compound & case & functional & remark & harmonic wavenumber [1/cm] \\
\hline
amorphous SiO2 with 4.1 OH/nm² & gain peak (mostly the bend of OH bonded to Si; the lower in wavenumber of 2 such) in the infrared difference spectrum (after less before, reacting groups only, field normal to the surface, 20 cm-1 line width) of the step O-H* + SiMe3(NC4H8) → O-SiMe2(NC4H8)* + CH4, 1.5 nm² cell & r2SCAN+rVV10 & such values missed their lab check in r2SCAN+rVV10; one small patch, and a learned potential made the glass; the product may have lower forms & 1169 \\